DFT results

Compound & Symmetry & Case & Method & Remark & Result \\
\hline
tetragonal Hf$_{2}$Pt$_{2}$AlSb & I$\bar{4}$2d & - & PBEsol & - & m$_{e}$* 0.73 m₀ \\
Mg2La8In & C2/m & (001) surface, 15.2 Å film & HSE06 & - & E$_{vac}$ − E$_{F}$ 2.96 eV \\
HgZnTe2 & Pmn21 & (100) surface, 8.9 Å film & PBEsol & - & calculated direct band gap 1.106 eV \\
(100) orthorhombic Ba$_{4}$ZnO surface & Cmcm & slab thickness = 10.2 Å & r²SCAN & - & E$_{vac}$ − E$_{F}$ 2.22 eV \\
(001) monoclinic Au$_{2}$Cu$_{3}$Al$_{2}$ surface & C2/m & slab thickness = 18.9 Å & r²SCAN+SOC & - & E$_{vac}$ − E$_{F}$ 4.41 eV \\
orthorhombic MgZr$_{2}$N$_{3}$ & Pnma & Cd$_{Mg}$, sublattice concentration 1/8 & PBEsol & - & ΔE$_{sub}$ 3.29 eV \\
(100) orthorhombic Hf$_{3}$CoGe$_{2}$ surface & Pnma & slab thickness = 5.3 Å & r²SCAN+rVV10 & - & electronic density of states near the Fermi level (within about 0.2 eV) 0.755 states/eV per atom \\
hexagonal Ca$_{3}$As$_{2}$P & P$\bar{6}$2m & - & HSE06 & - & calculated width of the largest electronic gap close to E$_{F}$ 0.490 eV; calculated energy separation between the highest filled and lowest empty states 0.490 eV \\
monoclinic Sr$_{2}$As$_{5}$P & Cm & - & WC & - & electronic density of states near the Fermi level (within about 0.4 eV) 0.131 states/eV per atom \\
Ti$_{2}$InN MAX phase & - & Ag$_{Ti}$, sublattice concentration 1/16 & r²SCAN & - & electronic density of states near the Fermi level (within about 0.4 eV) 0.480 states/eV per atom \\
monoclinic CaWO$_{4}$ & P2/c & neutral V$_{W}$, relative to the pure elements, supercell of 24 atoms & LDA & - & energy of formation 12.54 eV \\
orthorhombic RuNiGaAl & Pmmm & Sn$_{Al}$, sublattice concentration 1/8 & r²SCAN+SOC & - & ΔE$_{sub}$ 2.20 eV \\
orthorhombic CuBiTe$_{3}$ & Cmc2$_{1}$ & - & r²SCAN & - & cell volume per atom 32.4 Å^3/atom \\
wolframite InNbO$_{4}$ & - & Ni$_{In}$, sublattice concentration 1/4 & PBEsol & - & total magnetic moment per cell 1 Bohr magnetons; maximum spin magnetic moment on a single atom 0.750 Bohr magnetons \\
Co4SiGe & Pmc21 & neutral Ge-on-Co antisite (next to 8 Co, 2 Ge and 3 Si), 24-atom cell, from the pure elements & MACE-MPA-0 (machine-learned potential) & - & energy of formation 1.41 eV \\
tetragonal FeCoNi$_{4}$S$_{8}$ & I$\bar{4}$m2 & neutral S$_{Ni}$, 28-atom host supercell & HSE06 & - & electronic density of states near the Fermi level (within about 0.4 eV) 0.389 states/eV per atom \\
(100) tetragonal CuIn surface & I4/m & slab thickness = 14.1 Å & HSE06 & doubtful: it includes the strain energy of another functional's geometry & surface formation energy 0.79 J/m^2 \\
SnSi3S4Te4 & P1 & - & LAK & doubtful: it includes the strain energy of another functional's geometry & energy of mixing ΔE$_{mix}$ (reference states: SiSTe and SnSTe, both in space group P21/c) 2.473 meV/atom \\
Au6In2Sn & C2/m & neutral In-on-Au antisite (next to 5 Au, 4 In and 1 Sn), 27-atom cell, from the pure elements & r²SCAN & doubtful: it includes the strain energy of another functional's geometry & energy of formation 0.19 eV \\
Ba6Ag5Ga & C2/m & neutral Ag vacancy (site 3 of 3), 24-atom cell, from the pure elements & HSE06 & doubtful: it includes the strain energy of another functional's geometry & energy of formation 0.49 eV \\
(100) monoclinic Mo$_{3}$Al$_{8}$ surface & C2/m & slab thickness = 13.5 Å & HSEsol & - & calculated electronic band gap 0.00 eV \\
GaB2P3 & Imm2 & - & PBEsol & - & m$_{e}$* 0.32 m₀ \\
(001) orthorhombic HfCoAl$_{2}$ surface & Cmcm & slab thickness = 13.2 Å & r²SCAN & - & E$_{vac}$ − E$_{F}$ 4.03 eV \\
rhombohedral MgCd$_{6}$SeTe$_{6}$ & R3m & - & PBEsol & - & polycrystalline shear modulus in the Voigt-Reuss-Hill approximation 14.12 GPa; Young's modulus (Voigt–Reuss–Hill average) 38.05 GPa; C11 64.64 GPa; C12 32.29 GPa \\